First-principles data

## barium strontium lead telluride BaSrPb2Te4 in P2/m
r2SCAN results
transverse speed of sound in a polycrystal: 1.834 km/s
elastic Debye temperature: 180.5 K

## Rb2CdGeTe4 in I-42m
PET-OMAD-S (machine-learned potential) results
shear modulus (Hill average): 9.29 GPa
Young's modulus (Hill average): 23.70 GPa
elastic constant C11: 29.76 GPa
elastic constant C12: 10.35 GPa
elastic constant C13: 9.01 GPa
elastic constant C33: 44.72 GPa

## thallium zinc fluoride Tl2ZnF4 in I4/mmm, -1% biaxial strain parallel to (001)
PBEsol results
onset of strong absorption (10 per μm): 3.692 eV
reflectance at 589 nm: 12.47 %
refractive index at 589 nm: 2.092
extinction coefficient at 589 nm: 0.000
refractive index at 193 nm: 2.003
extinction coefficient at 193 nm: 1.104

## silica (SiO2) in Ama2, pressurized to 16 GPa
mBJ results
mean electron mass: 0.57 electron masses
lab value: SiO2 (amorphous): electron mass = 0.5 m_e (film, tunnelling effective mass, thermally grown thin oxide, Fowler-Nordheim tunnelling)

## Mn4Ir3PtSn4 intermetallic in P-43m, ferromagnetic alignment
PBEsol results
largest spin moment on one atom: 3.410 μB
density of states within about 0.4 eV of the Fermi level: 0.813 states/eV per atom
spin polarisation near the Fermi level: -26.89 %

## C9H3Cl2NO2S in C2/c
HSE06+D3 results
calculated smallest direct gap: 3.732 eV

## SnMoS2Se2 in Pm
rVV10 results
lowest optical phonon at the zone centre (negative if imaginary): 63.80 cm⁻¹

## Cd2SnSSe2 in P-3m1
HSE06 results
remark: doubtful: it includes the strain energy of another functional's geometry
energy of formation: -0.52 eV per atom

## hafnium vanadium tungsten oxide HfV2WO10 in P4, pressurized to 10 GPa
r2SCAN results
median energy of the optical transitions: 5.885 eV

## Ga2AlB2N5 in R3m, pressurized to 6 GPa
LAK results
volume: 9.0 Å³ per atom

## SrGeP2O8 in C2/m, -1.2% biaxial strain parallel to (001)
HSE06+BSE results
binding energy of the lowest direct exciton: 1.193 eV
reflectance at 589 nm: 7.489 %
refractive index at 589 nm: 1.754

## MgCdZnHgTe4 in Pmm2, +2% axial strain along [010] at fixed cross-section
PBEsol results
hole mass (harmonic mean over directions): 0.163 m_e
energy relative to the unstrained cell: 2.462 meV/atom
uniaxial stress, positive in tension: 1.308 GPa

## silver tin bismuth antimonide Ag4Sn2BiSb in F222
HSE06 results
remark: doubtful: it includes the strain energy of another functional's geometry
energy of formation: 0.25 eV per atom

## Ba2BiSb3O8 in Cm
r2SCAN+D3(BJ) results
calculated smallest direct gap: 3.488 eV

## RuPt intermetallic in P4/mmm
r2SCAN results
lattice constant a: 2.714 Å
lattice constant c: 3.908 Å
density: 17.08 g/cm³
mean distance to the nearest neighbour: 2.714 Å
shortest distance from Pt to its first shell of neighbours: 2.714 Å
longest distance from Pt to its first shell of neighbours: 2.739 Å

## titanium nitride bromide (TiNBr) in R-3m
rev-vdW-DF2 results
hole mass (harmonic mean over directions): 1.040 m_e